Calculations on a Zn atom (bonded to 4 O; to 5 O without the defect; 4.00 Å from the defect) at an O vacancy holding one H (charge +1; as H on metal; the missing O was bonded to 2 In and 1 Ga; nearest metals In at 2.0 Å, Ga at 2.0 Å, In at 2.1 Å, Ga at 3.0 Å and In at 3.5 Å) in InGaZnO4 (amorphous, low density, 5.24 g/cm³) with DFT-r2SCAN (remark: not checked against measurements; a learned potential made the glass; without the cell's charged background, about 0.2 eV higher per unit of positive charge; with the core hole its sign may differ) yield a Zn 1s binding energy shift without final-state effects, relative to the Zn average in the defect-free film of 0.37 eV and a change in the atom's initial-state Zn 1s binding energy on introducing the defect of 0.36 eV.